[PBEsol, with independent particles] Al2Ru3Sc (#65), gap: HSE06, wavelength: 193, period: 100, width: 30, height: 150: film n at 193 nm = 1.66, extinction coefficient κ of the film at a wavelength of 193 nm = 2.18